Calculated properties

* MgCu3 in R-3m: EAM (force field) (remark: without LO-TO splitting) highest zone-center phonon frequency 262 cm⁻¹
* Si3GeC4 in P-43m, cubic: CHGNet 0.3.0 (machine-learned potential) volume 10.8 Å³ per atom
* LaYScTl9 in P3m1, trigonal: LAK (remark: doubtful: it includes the strain energy of another functional's geometry) energy of mixing from La2ScTl9 and Y2ScTl9 in the P-3m1 structure -0.338 meV/atom
* SnPtSe4 in C2/m, sheet, 1 layer: PBE+D3(BJ) ionization potential 5.42 eV
* trigonal K2GeF6(10-10), film 4.9 angstroms in thickness: HSE06@PBE theoretical smallest direct gap 8.089 eV
* CaHfAs2 in R-3m, rhombohedral, point defect Sc_Hf, biaxially strained by -0.5% in the (0001) plane ({111} in cubic notation), substituted fraction 1/7: DFT (PBEsol) substitution energy -0.24 eV
* ScInN2 in Pmm2, orthorhombic, point defect Sn_In (site 1 of 3), substitution level 1/6: DFT (PBEsol) lattice constant a 3.234 Å, lattice constant b 4.585 Å, lattice constant c 9.654 Å, mean distance from the doped site to its 6 nearest neighbours 2.250 Å, change in volume per atom 0.196 %
* InAs, (110) surface slab, ~9 Å thick, outermost As replaced by Sb: LAK ionization potential 4.61 eV
* Cr2F3Cl3, 2D sheet: DFT (PBEsol) largest spin moment on one atom 2.714 μB
* Sc2AsPO8 in I-4m2, tetragonal: SevenNet-l3i5+D3(BJ) (machine-learned potential) volume 11.2 Å³ per atom
* PbHgSe2 in R3m, sheet, 1 layer: r²SCAN+D3(BJ) (remark: doubtful) electron affinity 5.37 eV
* Sn3SiO8 in C2, monoclinic: PBE0@PBE theoretical band gap 4.62 eV